Simulation summary

## Ga2Te2Se [Cc]
r2SCAN+rVV10 results
formation energy: -0.46 eV/atom

## Y6SnAs2S3 [C2/m]
r2SCAN results
interband ε2 (0.5 eV): 13
interband ε2 (0.75 eV): 6.9
interband ε2 (1 eV): 4.7
interband ε2 (1.25 eV): 4.8
interband ε2 (1.5 eV): 5.7
interband ε2 (2 eV): 6.7

## In1 Nb1 Pd2 [#123]
r2SCAN results
formation energy: -0.39 eV/atom

## Mg2 P1 Se1 [#160]
r2SCAN shifted to the HSE06 gap results
refractive index at long wavelengths: 2.68
electronic permittivity: 7.19
refractive index at 589 nm: 2.91
birefringence at long wavelengths: 0.284
birefringence at 589 nm: 0.394
onset of direct absorption at 1 per μm: 2.38 eV

## Cd1 Ce1 Co1 [#63]
r2SCAN results
absorption of a small sphere in water (400 to 700 nm): 11 μm²/μm³
absorption of a small sphere in water (700 to 1350 nm): 3.3 μm²/μm³

## Ga5 Hf1 Pd1 [#123]
r2SCAN results
remark: metallic, and in good metals electrons carry most of the heat
bulk over shear modulus: 3.08
longitudinal sound speed: 4.19 km/s
transverse sound speed: 2.00 km/s
mean sound speed: 2.25 km/s
Debye temperature: 259 K
minimum lattice thermal conductivity: 0.69 W/(m K)

## In1 Sr3 [#123]
r2SCAN results
permittivity at 633 nm (ε1): -7.2
permittivity at 633 nm (ε2): 5.5

## C32H18F4 [P-1]
r2SCAN+rVV10 results
mean Bader basin volume (C): 10.2 Å³
mean Bader basin volume (H): 6.5 Å³
mean Bader basin volume (F): 16.0 Å³

## Au3GeP7 [P21/m]
r2SCAN results
nearest neighbours (P–P): 2.19 Å
nearest neighbours (Au–P): 2.41 Å
nearest neighbours (Ge–P): 2.48 Å

## Al1 La1 Mn1 Ni3 [#187]
r2SCAN results
permittivity at 633 nm (ε1): -2.7
permittivity at 633 nm (ε2): 19

## O5 P1 Sr1 V1 [#15]
r2SCAN+U results
magnetisation: 0.24 T

## H1 O6 Sr1 Te1 V1 [#14]
r2SCAN shifted to the HSE06 gap results
onset of direct absorption at 1 per μm: 4.70 eV
computed onset above band gap: 0.02 eV
onset of direct absorption at 10 per μm: 4.76 eV
direct absorption at 589 nm: 0.00 per μm
efficiency of an ideal solar cell 0.5 μm thick by direct absorption: 0.0 %

## Au2 Rh1 Zn1 [#123]
r2SCAN results
volume: 15.5 Å³/atom

## Au4 Ca1 Sn12 [#204]
r2SCAN results
volume: 26.2 Å³/atom

## La5Pd2Pt5 [C2/m]
r2SCAN results
colour CIELAB (L*): 73
colour CIELAB (a*): 0.00
colour CIELAB (b*): 2
colour CIELAB (C*): 2

## C₁₅H₁₃Cl₃EuN₃O [#2]
r2SCAN+rVV10 results
electrons per atom (filled shells, N 2p): 3.6
band centre from the valence band top (filled shells, N 2p): -4.02 eV
electrons per atom (filled shells, H 1s): 0.6
band centre from the valence band top (filled shells, H 1s): -5.86 eV
electrons per atom (filled shells, Eu 5d): 1.3
band centre from the valence band top (filled shells, Eu 5d): -2.18 eV

## Ag2 In1 Se4 Sn1 [#31]
r2SCAN+rVV10 results
mean Bader basin volume (Ag): 23.9 Å³
mean Bader basin volume (In): 21.6 Å³
mean Bader basin volume (Sn): 25.1 Å³
mean Bader basin volume (Se): 32.5 Å³

## Rb2YGaBr6 [P21/c]
r2SCAN+rVV10 results
electrons per atom (filled shells, Br 4p): 5.5
band centre from the valence band top (filled shells, Br 4p): -2.08 eV

## Mo3 O8 Tl1 [#12]
HSE06 results
sizes of the largest moments within atomic spheres (Mo): 1.60 μB

## Ba6Ni5O15 [R32]
r2SCAN+U shifted to the HSE06 gap results
refractive index at 589 nm (across c): 2.41
refractive index at 589 nm (along c): 2.68

## Rh5 Zn2 Zr1 [#139]
r2SCAN results
field gradient Vzz (Zn): -0.79 ×10²¹ V/m²
field gradient's asymmetry (Zn): 0.00
quadrupole coupling size (Zn): 2.33 MHz
highest NQR line (Zn): 0.699 MHz

## Ce1 Cl2 F2 [#65]
r2SCAN with spin–orbit coupling results
valence spin splitting: 0.00 meV
valence spin splitting coefficient α: 0.00 eV Å
conduction spin splitting: 0.00 meV
conduction spin splitting coefficient α: 0.00 eV Å

## Ga2 Pt2 Sr1 Zr1 [#164]
r2SCAN results
shear modulus: 34.2 GPa
Young's modulus: 91.3 GPa
Poisson ratio: 0.33
density: 9.40 g/cm³
hydrostatic bulk modulus: 84.7 GPa
universal anisotropy index: 0.63

## In1 Ir1 Zn1 [#47], 193Ir Mössbauer parameters
r2SCAN results
isomer shift against Ir metal (Ir): -0.77 mm/s

## SrPd5Sb3 [Cmcm]
r2SCAN results
nearest neighbours (Pd–Sb): 2.57 Å
nearest neighbours (Sr–Sb): 3.51 Å

## F7 Rb2 W1 [#15]
r2SCAN+U results
energy above hull: 18 meV/atom
density: 4.77 g/cm³

## Sn1 Sr5 Zn2 [#140]
r2SCAN results
elastic constant (C11): 39.8 GPa
elastic constant (C12): 16.5 GPa
elastic constant (C13): 21.3 GPa
elastic constant (C33): 31.5 GPa
elastic constant (C44): 19.9 GPa
elastic constant (C66): 12.2 GPa

## Ba1 Gd2 Se4 [#62]
r2SCAN+rVV10 results
electron mass (along b): 0.30 m_e
electron mass (along c): 0.68 m_e
electron mass (along a): 1.2 m_e

## Bi2 Mg6 Rh1 [#189]
r2SCAN results
unscreened plasma energy of free electrons: 4.29 eV
least unscreened plasma energy over polarisations: 4.13 eV
lowest plasmon: 13.01 eV
plasmonic quality −ε1/ε2 at 633 nm: 0.03
sunlight absorbed by an opaque piece: 45 %
daylight through a 10 nm film: 28 %

## Ca3Ni7C2 [R-3m]
r2SCAN results
mean Bader charge (Ca): 1.27 e
mean Bader charge (Ni): -0.26 e
mean Bader charge (C): -1.00 e

## Li1 Pa1 S4 Sc1 [#74]
r2SCAN results
magnetisation: 0.070 T

## Ca2 O6 Rh1 Y1 [#14]
r2SCAN results
resistivity times mean free path along worst axis: 51.3 ×10⁻¹⁶ Ω m²
spin polarisation of current: -100 %